Calculated properties

formula; space group; case; method; surface energy [J/m²]
Li₂Ir₂Zn₃Ga; Pn3̄m, #224; (211) slab; r2SCAN; 1.5